DFT results

## Si5GeN8 (space group Pm)
PBE+D3 results
computed lowest direct bandgap: 4.136 eV